Simulation summary

[r²SCAN] Ru₇Ti₆Mg(32̄1̄2) slab (R3̄): surface energy = 2.68 J/m²
[r²SCAN] Ca26ThC27Se9 (P3m1), (11-20) surface: surface energy = 0.89 J/m²
[r2SCAN+rVV10] NdAgCs₂Cl₆(210) slab (Fm3̄m): surface energy = 0.32 J/m²
[r²SCAN] GaKSe₂(100) slab (I4/mcm): surface energy = 0.26 J/m²
[r²SCAN] Ni7Pt (Fm-3m), (100) surface: surface energy = 2.43 J/m²
[r²SCAN] ScZrAgGa (F-43m), (331) surface: surface energy = 1.49 J/m²
[r2SCAN+rVV10] Ga4As2S3 (Cmc21), (100) surface: surface energy = 0.67 J/m²
[r²SCAN] Mg₃Y₄Si₂(102̄) slab (P2/m): surface energy = 0.94 J/m²